Calculated properties

monoclinic Ag4 O5 Ru1 [C2/c, #15] by r²SCAN => atomic volume 14.0 Å³/atom
cubic C1 Co2 Mo3 [P4$_1$32, #213] by r²SCAN => atomic volume 12.4 Å³/atom